First-principles data

Calculations on a substitutional Zn atom (ZnSi) in c-silicon (charge 0, spin 1, about C3v symmetry, nucleus: Si with 4 Si at 2.33 to 2.36 Å, 3.95 Å from the atom with the most spin, mean of 3 alike) with PBEsol on HSE06 geometries (remark: the ground state is unsure; sensitive to the k-mesh) yield a net unpaired spin inside the atomic Voronoi polyhedron of 0.013 electrons.